First-principles data

When ZrY₄Si₃ (space group No. 162) is calculated with DFT-PBEsol, the cell volume per atom is 22.7 A^3/atom.

When GdAu2 (space group I4/mmm) is calculated with DFT-r2SCAN, the cell volume per atom is 21.4 A^3/atom.